Calculated properties

With r²SCAN, we obtain for MgAuAl4Ge2 (R-3m) a magnesium electric field gradient (V_zz) of 0.18 ×10²¹ V/m², an electric field gradient asymmetry η at the magnesium nucleus of 0.00, a Mg quadrupolar coupling magnitude of 0.863 MHz, a highest-frequency Mg NQR line of 0.259 MHz, a germanium electric field gradient (V_zz) of 0.92 ×10²¹ V/m² and an electric field gradient asymmetry η at the germanium nucleus of 0.00.
With r²SCAN, we obtain for IrRhW (P2_1/m, #11) a compression modulus of 340 GPa.
With r2SCAN+U, we obtain for PuPO4F (Pnma, #62) a magnetisation μ_0M of 0.49 T.
Calculations on Pd4Mg3Ca2 (Cmce, #64) with r²SCAN yield an interband contribution to ε_2 at 3 eV of 7.0 and an interband contribution to ε_2 at 5 eV of 3.7.
Calculations on Cs2Pd3S4 (Fmmm) with HSE yield a calculated band gap of 2.35 eV.
With r²SCAN, we obtain for CdBa2Li2 (Immm, #71) a R(450 nm) of 51 %, a R(550 nm) of 57 %, a R(633 nm) of 60 % and a R(650 nm) of 60 %.
With r2SCAN+rVV10 shifted to the HSE06 gap, we obtain for HfKCsS3 (C2/c, #15) a refractive index at 589 nm nearly normal to the bc plane of 2.05, a n (E ∥ b, λ = 589 nm) of 2.19 and a RI at 589 nm (7° from the c axis) of 2.25.
With r²SCAN, we obtain for Cd7Sc (Cmcm, #63) an ε′(633 nm) of -11 and an imaginary relative permittivity (2nk) at 633 nm of 27.
Calculations on Au2Pt3La (P6/mmm, #191) with r²SCAN yield a mean atoms-in-molecules (AIM) charge on La of 1.84 e, a mean atoms-in-molecules (AIM) charge on Pt of -0.40 e and a mean atoms-in-molecules (AIM) charge on Au of -0.32 e.
With r²SCAN, we obtain for Ga2AuBa (R-3m, #166) a ħω_p of 4.57 eV, an rms band velocity at the Fermi level of 5.48 ×10⁵ m/s, a ρ_0 × λ of 14.6 ×10⁻¹⁶ Ω m², a minimum plasma energy ħω_p of 3.04 eV, a maximum plasma frequency of 5.17 eV and a ρλ product along the best axis of 12.3 ×10⁻¹⁶ Ω m².
With r²SCAN, we obtain for Cu3LaGe (Cmcm, #63) a shortest Cu–Ge distance of 2.43 Å and a shortest La–Ge distance of 3.18 Å.
Calculations on PtAgCl6 (C2/c, #15) with r2SCAN+rVV10 yield a DOS(E_F) of 0.22 per eV per atom.